Calculated properties

At the r²SCAN shifted to the HSE06 gap level, K2NaIrH6 (Fm-3m) shows a photon energy hν at the 10 per micron onset of direct absorption of 5.24 eV, an optical absorption coefficient for vertical transitions at a wavelength of 589 nm of 0.00 per μm and a theoretical maximum power conversion efficiency of a 0.5 μm thick solar cell from direct absorption of 0.0 %.
According to r²SCAN+U shifted to the HSE06 gap, cubic cerium nickel fluoride (CeNiF6) (Fm-3m) has a photon energy hν at the 10 per micron onset of direct absorption of 3.43 eV, an optical absorption coefficient for vertical transitions at a wavelength of 589 nm of 0.00 per μm and a theoretical maximum power conversion efficiency of a 0.5 μm thick solar cell from direct absorption of 1.8 %.
According to r²SCAN shifted to the HSE06 gap, BaGeF6 (Fm-3m) has a photon energy hν at the 10 per micron onset of direct absorption of 9.76 eV, an optical absorption coefficient for vertical transitions at a wavelength of 589 nm of 0.00 per μm and a theoretical maximum power conversion efficiency of a 0.5 μm thick solar cell from direct absorption of 0.0 %.
According to r²SCAN shifted to the HSE06 gap + SOC, cubic radium magnesium uranium oxide (Ra2MgUO6) (Fm-3m) has a photon energy hν at the 10 per micron onset of direct absorption of 4.94 eV, an optical absorption coefficient for vertical transitions at a wavelength of 589 nm of 0.00 per μm and a theoretical maximum power conversion efficiency of a 0.5 μm thick solar cell from direct absorption of 0.5 %.
At the r²SCAN+U shifted to the HSE06 gap level, cubic calcium chromium titanium oxide (Ca3Cr2Ti3O12) (Ia-3d) shows a photon energy hν at the 10 per micron onset of direct absorption of 5.53 eV, an optical absorption coefficient for vertical transitions at a wavelength of 589 nm of 0.00 per μm and a theoretical maximum power conversion efficiency of a 0.5 μm thick solar cell from direct absorption of 0.0 %.
At the r²SCAN+U shifted to the HSE06 gap level, CoAl2O4 (Fd-3m) shows a photon energy hν at the 10 per micron onset of direct absorption of 5.56 eV, an optical absorption coefficient for vertical transitions at a wavelength of 589 nm of 0.00 per μm and a theoretical maximum power conversion efficiency of a 0.5 μm thick solar cell from direct absorption of 0.0 %.
According to r²SCAN+rVV10 shifted to the HSE06 gap, tetragonal BiOS2Sb (P4/nmm) has a photon energy hν at the 10 per micron onset of direct absorption of 0.72 eV, an optical absorption coefficient for vertical transitions at a wavelength of 589 nm of 62 per μm and a theoretical maximum power conversion efficiency of a 0.5 μm thick solar cell from direct absorption of 13.9 %.
According to r²SCAN+rVV10 shifted to the HSE06 gap, CsAuBrCl2 (I4/mmm) has a photon energy hν at the 10 per micron onset of direct absorption of 1.19 eV and a theoretical maximum power conversion efficiency of a 0.5 μm thick solar cell from direct absorption of 31.5 %.
According to r²SCAN+U shifted to the HSE06 gap, monoclinic lithium chromium vanadium oxide (Li3CrV4O8) (C2/m) has a photon energy hν at the 10 per micron onset of direct absorption of 1.00 eV and a theoretical maximum power conversion efficiency of a 0.5 μm thick solar cell from direct absorption of 23.0 %.
According to r²SCAN shifted to the HSE06 gap, cubic lithium thallium zinc fluoride (Li3TlZn4F12) (Im-3) has a photon energy hν at the 10 per micron onset of direct absorption of 6.09 eV, an optical absorption coefficient for vertical transitions at a wavelength of 589 nm of 0.00 per μm and a theoretical maximum power conversion efficiency of a 0.5 μm thick solar cell from direct absorption of 0.0 %.
According to r²SCAN+rVV10 shifted to the HSE06 gap, cubic francium potassium terbium iodide (Fr2KTbI6) (Fm-3m) has a photon energy hν at the 10 per micron onset of direct absorption of 4.66 eV, an optical absorption coefficient for vertical transitions at a wavelength of 589 nm of 0.00 per μm and a theoretical maximum power conversion efficiency of a 0.5 μm thick solar cell from direct absorption of 0.0 %.
According to r²SCAN+U shifted to the HSE06 gap, Ca3Fe2O12Si3 garnet has a photon energy hν at the 10 per micron onset of direct absorption of 4.44 eV, an optical absorption coefficient for vertical transitions at a wavelength of 589 nm of 0.00 per μm and a theoretical maximum power conversion efficiency of a 0.5 μm thick solar cell from direct absorption of 0.0 %.
At the r²SCAN shifted to the HSE06 gap level, cubic BTO shows a photon energy hν at the 10 per micron onset of direct absorption of 3.77 eV, an optical absorption coefficient for vertical transitions at a wavelength of 589 nm of 0.00 per μm and a theoretical maximum power conversion efficiency of a 0.5 μm thick solar cell from direct absorption of 2.1 %.
According to r²SCAN+U+rVV10 shifted to the HSE06 gap, monoclinic Br2Cl2Mn (C2/c) has a photon energy hν at the 10 per micron onset of direct absorption of 0.99 eV and a theoretical maximum power conversion efficiency of a 0.5 μm thick solar cell from direct absorption of 30.0 %.
According to r²SCAN+rVV10 shifted to the HSE06 gap, cubic Rb2LiCmI6 (Fm-3m) has a photon energy hν at the 10 per micron onset of direct absorption of 5.04 eV, an optical absorption coefficient for vertical transitions at a wavelength of 589 nm of 0.00 per μm and a theoretical maximum power conversion efficiency of a 0.5 μm thick solar cell from direct absorption of 0.0 %.
According to r²SCAN shifted to the HSE06 gap + SOC, cubic CsXeF7 (cesium heptafluoroxenate) (P213) has a photon energy hν at the 10 per micron onset of direct absorption of 4.38 eV, an optical absorption coefficient for vertical transitions at a wavelength of 589 nm of 0.00 per μm and a theoretical maximum power conversion efficiency of a 0.5 μm thick solar cell from direct absorption of 0.0 %.
According to r²SCAN shifted to the HSE06 gap, cubic O6RaSnSrZr (F-43m) has a photon energy hν at the 10 per micron onset of direct absorption of 6.44 eV, an optical absorption coefficient for vertical transitions at a wavelength of 589 nm of 0.00 per μm and a theoretical maximum power conversion efficiency of a 0.5 μm thick solar cell from direct absorption of 0.0 %.
According to r²SCAN shifted to the HSE06 gap, Cs2CaSnF6 (Fm-3m) has a photon energy hν at the 10 per micron onset of direct absorption of 5.64 eV, an optical absorption coefficient for vertical transitions at a wavelength of 589 nm of 0.00 per μm and a theoretical maximum power conversion efficiency of a 0.5 μm thick solar cell from direct absorption of 0.0 %.
According to r²SCAN+rVV10 shifted to the HSE06 gap, Li3TaS4 (P-43m) has a photon energy hν at the 10 per micron onset of direct absorption of 4.54 eV, an optical absorption coefficient for vertical transitions at a wavelength of 589 nm of 0.00 per μm and a theoretical maximum power conversion efficiency of a 0.5 μm thick solar cell from direct absorption of 0.0 %.
According to r²SCAN+rVV10 shifted to the HSE06 gap, Fr2AgScBr6 (Fm-3m) has a photon energy hν at the 10 per micron onset of direct absorption of 4.38 eV, an optical absorption coefficient for vertical transitions at a wavelength of 589 nm of 0.00 per μm and a theoretical maximum power conversion efficiency of a 0.5 μm thick solar cell from direct absorption of 0.0 %.
At the r²SCAN+rVV10 shifted to the HSE06 gap level, cubic Cs2GeCl6 (cesium hexachlorogermanate) (Fm-3m) shows a photon energy hν at the 10 per micron onset of direct absorption of 4.68 eV, an optical absorption coefficient for vertical transitions at a wavelength of 589 nm of 0.00 per μm and a theoretical maximum power conversion efficiency of a 0.5 μm thick solar cell from direct absorption of 0.1 %.
At the r²SCAN+rVV10 shifted to the HSE06 gap level, SrGe2S5 (Fd-3m) shows a photon energy hν at the 10 per micron onset of direct absorption of 3.99 eV, an optical absorption coefficient for vertical transitions at a wavelength of 589 nm of 0.00 per μm and a theoretical maximum power conversion efficiency of a 0.5 μm thick solar cell from direct absorption of 1.2 %.
At the r²SCAN shifted to the HSE06 gap level, trigonal rubidium potassium copper fluoride (Rb3KCu2F9) (P-3m1) shows a photon energy hν at the 10 per micron onset of direct absorption of 1.00 eV and a theoretical maximum power conversion efficiency of a 0.5 μm thick solar cell from direct absorption of 18.5 %.
At the r²SCAN shifted to the HSE06 gap level, β-silver molybdate shows a photon energy hν at the 10 per micron onset of direct absorption of 4.14 eV, an optical absorption coefficient for vertical transitions at a wavelength of 589 nm of 0.00 per μm and a theoretical maximum power conversion efficiency of a 0.5 μm thick solar cell from direct absorption of 0.0 %.
According to r²SCAN shifted to the HSE06 gap, Cd4Be3Si3O12Te (P-43n) has a photon energy hν at the 10 per micron onset of direct absorption of 4.85 eV, an optical absorption coefficient for vertical transitions at a wavelength of 589 nm of 0.00 per μm and a theoretical maximum power conversion efficiency of a 0.5 μm thick solar cell from direct absorption of 0.0 %.
According to r²SCAN+U+rVV10 shifted to the HSE06 gap, cubic cesium thallium molybdenum chloride (Cs2TlMoCl6) (Fm-3m) has a photon energy hν at the 10 per micron onset of direct absorption of 3.81 eV, an optical absorption coefficient for vertical transitions at a wavelength of 589 nm of 0.00 per μm and a theoretical maximum power conversion efficiency of a 0.5 μm thick solar cell from direct absorption of 0.5 %.
According to r²SCAN shifted to the HSE06 gap, cubic ScF3 (scandium fluoride) (Pm-3m) has a photon energy hν at the 10 per micron onset of direct absorption of 9.33 eV, an optical absorption coefficient for vertical transitions at a wavelength of 589 nm of 0.00 per μm and a theoretical maximum power conversion efficiency of a 0.5 μm thick solar cell from direct absorption of 0.0 %.
At the r²SCAN shifted to the HSE06 gap level, cubic YHO (F-43m) shows a photon energy hν at the 10 per micron onset of direct absorption of 5.46 eV, an optical absorption coefficient for vertical transitions at a wavelength of 589 nm of 0.00 per μm and a theoretical maximum power conversion efficiency of a 0.5 μm thick solar cell from direct absorption of 0.0 %.
According to r²SCAN shifted to the HSE06 gap, RbBaCoH6 (F-43m) has a photon energy hν at the 10 per micron onset of direct absorption of 5.97 eV, an optical absorption coefficient for vertical transitions at a wavelength of 589 nm of 0.00 per μm and a theoretical maximum power conversion efficiency of a 0.5 μm thick solar cell from direct absorption of 0.0 %.
According to r²SCAN shifted to the HSE06 gap, cubic yttrium indium oxide (Y3In5O12) (Ia-3d) has a photon energy hν at the 10 per micron onset of direct absorption of 4.37 eV, an optical absorption coefficient for vertical transitions at a wavelength of 589 nm of 0.00 per μm and a theoretical maximum power conversion efficiency of a 0.5 μm thick solar cell from direct absorption of 0.3 %.
According to r²SCAN shifted to the HSE06 gap, cubic rubidium thallium gallium fluoride (Rb2TlGaF6) (Fm-3m) has a photon energy hν at the 10 per micron onset of direct absorption of 6.16 eV, an optical absorption coefficient for vertical transitions at a wavelength of 589 nm of 0.00 per μm and a theoretical maximum power conversion efficiency of a 0.5 μm thick solar cell from direct absorption of 0.0 %.
According to r²SCAN shifted to the HSE06 gap, Pb2YSbO6 (Fm-3m) has a photon energy hν at the 10 per micron onset of direct absorption of 4.48 eV, an optical absorption coefficient for vertical transitions at a wavelength of 589 nm of 0.00 per μm and a theoretical maximum power conversion efficiency of a 0.5 μm thick solar cell from direct absorption of 0.7 %.